According to LAK on r2SCAN geometries, an O atom (bonded to 1 In, 1 Ga and 1 Zn at 1.80 to 2.15 Å) in amorphous InGaZnO₄ quenched at 270 K/ps (defect-free, quenched sample 3) (remark: such values missed their lab check; a learned potential made the glass) has a quadrupole coupling C_Q of ¹⁷O of 5.23 MHz.

At the r2SCAN+rVV10 level, initially bare cubic TaN(100), after replacing 1.3 N per nm² by 3 Cl each (0.77 nm² cell) (remark: r2SCAN+rVV10's magnetism here may be an artefact; the starting surface has a lower form) shows a number of broken back bonds in the cell of 0.0.

At the scalar-relativistic MP2 level, the nitrogen–germanium neutral-atom pair in isolation (lowest electronic state found, head-on collision, by centre-of-mass energy) (remark: not checked against measurements) shows a distance of closest approach (at 1 eV) of 1.321 Å, a distance of closest approach (at 3 eV) of 1.272 Å, a distance of closest approach (at 10 eV) of 1.163 Å, a distance of closest approach (at 30 eV) of 1.005 Å, a distance of closest approach (at 100 eV) of 0.779 Å and a distance of closest approach (at 300 eV) of 0.568 Å.

According to LAK on r2SCAN geometries, an In atom (bonded to 6 O; 3.25 Å from the defect) at interstitial H (charge -1; as H on metal; nearest metals Zn at 1.6 Å, In at 1.9 Å, In at 2.4 Å, In at 3.1 Å and In at 3.2 Å) in amorphous indium gallium zinc oxide with an atomic ratio of In:Ga:Zn = 4:2:3 (remark: such values missed their lab check, which had only other elements; a learned potential made the glass; usually not the lowest form at this charge; includes a lasting rearrangement of the glass) has a quadrupole coupling C_Q of ¹¹⁵In of -75 MHz.

At the r²SCAN level, an O atom (bonded to 2 In and 1 Zn; 3.98 Å from the defect) at interstitial H (charge -1; as H on metal; nearest metals Zn at 1.8 Å, In at 1.9 Å, Zn at 2.9 Å, Ga at 3.0 Å and Zn at 3.2 Å) in amorphous In-Ga-Zn oxide (In:Ga:Zn = 1:1:2) (remark: not checked against measurements; a learned potential made the glass; usually not the lowest form at this charge; without the cell's charged background, about 0.2 eV higher per unit of positive charge; with the core hole its sign may differ) shows an initial-state O 1s binding-energy shift (relative to its element's mean in the defect-free film) of -0.14 eV and an initial-state O 1s binding-energy shift (relative to the same atom without the defect) of -0.13 eV.

At the r²SCAN level, a silicon dangling bond back-bonded to one oxygen and two germanium atoms near the interface of HfO₂/SiO₂ on Si₀.₇₅Ge₀.₂₅(001) biaxially strained to match silicon (0.4 Å into the Si0.75Ge0.25 from interface 4, the lower (001) face of Si0.75Ge0.25 against SiO2, total charge 0, reaction: Si-H → bare Si + H on a nearby anion) (remark: one path at one site in one model; the same calculation in HSE06 missed its lab check) shows a forward barrier of 2.60 eV.

At the r2SCAN+rVV10 level, one Cu atom on free-standing monolayer h-BN with a six-atom hole (one ring) (remark: not checked against measurements; the atom falls into the opening, which then holds it; leaving the opening costs more) shows a barrier to pass through the sheet from where it lands of 0.00 eV.

According to r2SCAN+rVV10, the band of the antisymmetric Mo-O stretch of O bonded to Mo (one mode per cell) at the reacting site after the step Si-H* + MoO2Cl2 → Si-MoO2Cl* + HCl on 4H-SiC(0001), with one H on each top Si atom (1.0 nm² cell) (remark: not checked against measurements; the product may have lower forms) has an infrared intensity (per cell, field normal to the surface) of 0.0 km/mol.

At the r²SCAN level, H diffusion along the bcc Mo Σ3[1-10](111) STGB (remark: this method missed its lab check) shows a migration barrier of the interstitial H (along [1-10]) of 0.58 eV and a migration barrier of the interstitial H (along [11-2]) of 0.59 eV.

At the RPBE//rev-vdW-DF2 level, Rh(CH₃C(CH₂)CH₃)(CO)₂* → Rh(CO)₂* + CH₃C(CH₂)CH₃* on the Al/Rh-terminated RhAl(110) surface (remark: this method puts whole depositions too far uphill) shows a reaction energy (each species adsorbed separately) of 0.18 eV.

According to r2SCAN + spin-orbit coupling + Boltzmann transport with a constant mean free path, orthorhombic RhSiTi [Pnma, #62] (r2SCAN structure, axes b < a < c) (remark: the same calculation in r2SCAN missed its lab check) has an apparent carrier density from the size of the mean Hall coefficient at 295 K of 9.02 ×10²² cm⁻³ and a Hall mobility at 295 K per nm of mean free path of 0.436 cm²/(V s).

According to rev-vdW-DF2, BH on Rh(111) with 13.9 preadsorbed F atoms per nm² (1.01 nm² cell) (remark: an adsorbed state may be short-lived) has a net Bader charge on the adsorbate of 0.47 e, a work function change on adsorption of -0.35 eV and a highest harmonic wavenumber of the adsorbate of 2615 cm-1.

At the r²SCAN level, Si (Fd-3m) with Ga on 1.85% of the Si sites (9.2×10²⁰ cm⁻³) (periodic array of neutral dopants, at the undoped r2SCAN lattice, no spin-orbit coupling) (remark: the same calculation in HSE06 missed its lab check) shows an optical effective mass of the holes of 0.375 m_e and a unscreened plasma energy of 1.84 eV.

According to rev-vdW-DF2, Co(CH₂CHCH₂)(CO)₃ on Si-terminated CoSi₂(111) (remark: an adsorbed state has a lower form, perhaps behind a barrier) has a zero-point energy change on adsorption of 0.01 eV, a net Bader charge on the adsorbate of -0.01 e, a work function change on adsorption (one adsorbate per 1.49 nm²) of -0.16 eV and a highest harmonic wavenumber of the adsorbate of 3125 cm-1.

At the r2SCAN-D4//ωB97X-D3(BJ) level, the gas-phase dissociative electron attachment e⁻ + IrCp(C2H4)(CO) → Ir(C2H4)(CO)⁻ + Cp (remark: not checked against measurements) shows a thermochemical threshold energy at 0 K of 2.29 eV.

At the PBEsol on r2SCAN geometries level, an extra Cu atom in amorphous SiO2 of low density (mean over cells' lowest sites) (remark: not checked against measurements; the glass is a bond-switching model) shows a transition level above valence band (+1/-1) of 3.91 eV.

According to rev-vdW-DF2, Ru(dmpd)2 adsorbed on Ru(10-15) (dmpd: 2,4-dimethylpentadienyl) (remark: this method missed its lab check; some starts fell apart, so it may be short-lived) has an adsorption energy (negative if bound) of -4.69 eV and a formation energy (against Ru(s), CH4(g) and H2(g)) of 9.35 eV.

At the rev-vdW-DF2 level, a layer of adsorbed CH₃ on silicon-terminated Mo₅Si₃ (110) (1.01 nm² cell) shows a work function (1.0 per nm²) of 4.71 eV, a mean Bader charge per adsorbate (1.0 per nm²) of -0.40 e, a work function (3.0 per nm²) of 4.29 eV, a mean Bader charge per adsorbate (3.0 per nm²) of -0.55 e, a work function (6.0 per nm²) of 3.98 eV and a mean Bader charge per adsorbate (6.0 per nm²) of -0.53 e.

According to LC-ωPBE-D3(BJ)/SMD//B3LYP-D4 with no outer waters, the aqueous conversion of [Hg(NH2OH)(H2O)5]²⁺ (distorted octahedral, singlet, ligand bound by 1 amine N, protonated at O on N) to [Hg(NH2OH)(H2O)3]²⁺ (tetrahedral, singlet, ligand bound by 1 amine N, protonated at O on N) (balanced by liquid water; ligand, in any protonation state: hydroxylamine) (remark: not checked against measurements) has a standard Gibbs energy change at 25 °C of -2.1 kJ/mol.

At the rev-vdW-DF2 level, CH2CH(CH2)OH adsorbed on Ir(111) shows a net Bader charge on the adsorbate of -0.19 e, a work function change on adsorption (one adsorbate per 1.03 nm²) of -0.95 eV and a highest harmonic wavenumber of the adsorbate of 3554 cm-1.

According to harmonic transition-state theory on r2SCAN+rVV10//rev-vdW-DF2, I loss from TiI₄* to give TiI₃* and I* on Si-terminated C49-TiSi₂(021) (a axis shortest, b axis longest) (remark: the same calculation in rev-vdW-DF2 missed its lab check on barriers; the surface itself rearranges; the saddle has no imaginary mode on a rigid slab; it probably has a faster way to split) has a log10 of the forward rate constant in s⁻¹ (200 °C) of 12.0, a log10 of the forward rate constant in s⁻¹ (300 °C) of 12.2 and a log10 of the forward rate constant in s⁻¹ (400 °C) of 12.3.

At the spin-polarized r2SCAN+rVV10 on geometries relaxed without spin level, a shorted capacitor of tetragonal (P4mm) PbTiO3 (001) between Ir-ended IrAl(001) electrodes (16 cation planes thick, ending in TiO2 below and PbO above, CsCl-type IrAl strained to fit the film, abrupt single-domain model, polarized away from the top interface) (remark: the same calculation in HSE06 missed its lab check; the electrode is strained by up to 8.3%; carriers spilled into the film in r2SCAN+rVV10, so barriers and fields reflect a pinned band edge, not the interface) shows an electron barrier (interface that the polarization points away from) of 0.66 eV, an electron barrier (interface that the polarization points toward) of -0.24 eV, a hole barrier (interface that the polarization points away from) of 1.35 eV and a hole barrier (interface that the polarization points toward) of 2.25 eV.

At the rev-vdW-DF2//r2SCAN+rVV10 level, H2O adsorbed on fluorinated anatase TiO2(001), with 4.7 terminal F per nm² (coverage 0.78 per nm², intact) (remark: not checked against measurements; the real surface's reconstruction is left out) shows an adsorption energy (negative if bound) of -0.83 eV.

At the optB88-vdW//r2SCAN+rVV10 level, the reaction O-H* + Ru(tmm)(CO)3 → O-Ru(CO)3(tmm·H)* (Ru(tmm)(CO)3 = tricarbonyl(trimethylenemethane)ruthenium) at a full inhibitor layer of butanoic acid (bound by nPrCOOH + OH* → C4H7O2* + H2O; 3.4 per nm²) on a-SiO₂ with an OH site density of 4.1 sites/nm² (1.45 nm² cell) (remark: not checked against measurements; one patch of a glass that a learned potential made; the slab has a lower form) shows a reaction energy (from the separated reactants to the adsorbed products) of 0.45 eV.

According to ωB97M-V//r2SCAN+rVV10, the etch reaction AlF3(s) + 2 PMe3(g) → AlF3(PMe3)2(g) of AlF₃ bulk [R-3c] (remark: only r2SCAN+rVV10 has a lab check's verdict) has an overall reaction energy per atom removed of 1.14 eV.

According to HSE06 + one-dimensional multiphonon theory, the complex formed by B on a lattice site and a Ni interstitial in Si (net spin 1 μB at charge 0 and 0 μB at charge -1) (remark: from an extrapolated curve; other routes probably dominate; such values missed their lab check badly, and real capture can be far faster) has a direct multiphonon capture cross-section at 300 K (hole capture at charge -1) of 1.4e-16 cm², a direct multiphonon capture cross-section at 150 K (hole capture at charge -1) of 1e-17 cm², a direct multiphonon capture cross-section at 450 K (hole capture at charge -1) of 6.2e-16 cm², a direct multiphonon capture coefficient at 300 K (hole capture at charge -1) of 2.2e-09 cm³/s and an activation energy of the capture cross-section near 300 K (hole capture at charge -1) of 0.10 eV.

According to ωB97M-V//ωB97X-D3(BJ), the gas-phase dissociation TiCl3(SMe)⁻ → TiCl2(SMe)⁻ + Cl (remark: not checked against measurements; unsure, as CCSD(T) disagrees) has a dissociation energy at 0 K of 4.71 eV.

According to LAK, V3Co [Pm-3n] (r2SCAN structure) has a mean Fermi velocity of 3.67 ×10⁵ m/s.

At the ωB97M-V/SMD//B3LYP-D4 level, the reaction of HF with SiH₂(OH)–Ge(GeH₃)₃ (model compound for SiGe) that cleaves the Si–Ge linkage in aqueous solution (3 further explicit waters, etchant at 1 mol/L, associative path) (remark: this method missed its lab check) shows a Gibbs energy of the reactant complex relative to the separated reactants (25 °C) of 23.0 kJ/mol, a Gibbs energy of the first transition state relative to the separated reactants (Si-F forms and 2 H transfers, 25 °C) of 54.6 kJ/mol, a Gibbs energy of the first intermediate relative to the separated reactants (adduct, 25 °C) of 53.5 kJ/mol, a Gibbs energy of the second intermediate relative to the separated reactants (with the bond broken and a new group on the center, 25 °C) of 33.8 kJ/mol, a Gibbs energy of the third transition state relative to the separated reactants (H transfer, 25 °C) of 38.4 kJ/mol and a Gibbs energy of the product complex relative to the separated reactants (25 °C) of -69.6 kJ/mol.

At the r2SCAN+rVV10 level, a single Ru adatom on Cu(111) under 1.5% of biaxial tension shows a distance to the nearest Cu atom (at the easiest hop's saddle) of 2.39 Å, a height above the clean surface's outermost atom (at the easiest hop's saddle) of 1.84 Å, a Bader charge (at the easiest hop's saddle) of 0.08 e and a magnitude of its Hirshfeld spin moment (at the easiest hop's saddle) of 2.59 μB.

According to rev-vdW-DF2, the reaction Ru(C6H6)* → Ru(cyclo[CCHCHCHCHCH])* + H* on Ru/Si-terminated CsCl-type RuSi(110) has a C-H distance in the transition state (breaking bond) of 1.67 Å, a magnitude of the transition state's imaginary frequency (rigid slab) of 694 cm-1, a net Bader charge on the adsorbate in the transition state of -0.38 e and a zero-point correction to the forward barrier of -0.18 eV.

According to scalar-relativistic r2SCAN, the strontium–yttrium neutral-atom pair in isolation (lowest electronic state found, relative to the separate atoms) (remark: not checked against measurements) has an interaction energy (2.2 Å apart) of 2.506 eV, an interaction energy (2.4 Å apart) of 1.146 eV, an interaction energy (2.6 Å apart) of 0.455 eV, an interaction energy (2.8 Å apart) of -0.082 eV and an interaction energy (3 Å apart) of -0.399 eV.